According to LAK on r²SCAN geometries, an H atom (neighbours Ga at 1.64 Å (which has 4 O), Ga at 1.79 Å (4 O); nearest O at 2.51 and 2.60 Å) at an O vacancy holding two H (charge +2; as one H on metal and a hydroxyl; the missing O was bonded to 3 Ga; nearest metals Ga at 1.8 Å, Ga at 1.8 Å, Ga at 2.6 Å, Ga at 3.1 Å and Ga at 3.5 Å) in amorphous Ga2O3 (remark: such values missed their lab check, which had only other elements; a learned potential made the glass) has a ²H quadrupole coupling constant C_Q of 0.089 MHz and a quadrupolar asymmetry parameter η_Q of 0.17.
At the LAK on r²SCAN geometries level, an H atom (neighbours In at 1.87 Å (which has 4 O), In at 1.89 Å (4 O); nearest O at 2.31 and 2.34 Å) at an O vacancy holding one H (charge -1; as H on metal; the missing O was bonded to 3 In and 1 Ga; nearest metals Ga at 1.6 Å, In at 1.7 Å, In at 2.3 Å, In at 2.5 Å and Ga at 3.7 Å) in amorphous In-Ga-Zn oxide (In:Ga:Zn = 3:2:1) (remark: such values missed their lab check, which had only other elements; a learned potential made the glass; it may ionize in a larger cell; metals trap two of the electrons, and in HSE06 such forms are almost never as stable as charge +1) shows a ²H quadrupole coupling constant C_Q of 0.068 MHz and a quadrupolar asymmetry parameter η_Q of 0.09.
According to HSE06 on r²SCAN geometries, an H atom (neighbours In at 1.86 Å (which has 5 O), In at 2.09 Å (4 O); nearest O at 2.53 and 2.59 Å) at interstitial H (charge -1; as H on metal; nearest metals In at 1.9 Å, In at 2.1 Å, Ga at 3.1 Å, Ga at 3.1 Å and Zn at 3.4 Å) in amorphous InGaZnO4 with a low mass density of 5.24 g cm⁻³ (remark: such values missed their lab check, which had only other elements; a learned potential made the glass; usually not the lowest form at this charge) has a ²H quadrupole coupling constant C_Q of 0.033 MHz and a quadrupolar asymmetry parameter η_Q of 0.88.
At the r2SCAN level, an H atom (neighbours Zn at 1.74 Å (which has 4 O), Zn at 1.74 Å (3 O), Zn at 1.77 Å (4 O); nearest O at 2.51 and 2.59 Å) at interstitial H (charge -1; as H on metal; nearest metals Zn at 1.7 Å, Zn at 1.7 Å, Zn at 1.8 Å, In at 2.9 Å and Zn at 3.3 Å) in amorphous 5:1:6 indium-gallium-zinc oxide (remark: such values missed their lab check, which had only other elements; a learned potential made the glass; usually not the lowest form at this charge; includes a lasting rearrangement of the glass) shows a ²H quadrupole coupling constant C_Q of -0.026 MHz and a quadrupolar asymmetry parameter η_Q of 0.81.